First-principles data

| Crystal | Space group | System | Theory | γ_surf [J m-2] |
|---|---|---|---|---|
| TmNiGa4 | Cmcm | (112) surface, Ga termination above Ni | DFT-r2SCAN | 1.08 |
| ordered Sr0.0625Ca0.9375 | P4/mmm | (114) surface, SrCa15 termination above SrCa15 | DFT-r2SCAN | 0.50 |
| La2Ga2Te | R-3m | (0001) surface, half a plane of Te termination above La | r2SCAN+rVV10 | 1.18 |
| α-potassium yttrium tungstate | - | (001) surface, O termination above O and O | DFT-r2SCAN | 0.73 |
| CaMoF6 | R-3 | (01-12) surface, ending in F over 2 F | r2SCAN+U | 0.30 |
| Tm2Al3Si2 | C2/m | (001) surface, Si termination above Tm | DFT-r2SCAN | 1.31 |
| Na2ZnS2 | Ibam | (010) surface, ending in Na over S | DFT-r2SCAN | 0.33 |
| ZrCuGeAs | P4/nmm | (112) surface, ending in As over Zr | DFT-r2SCAN | 1.25 |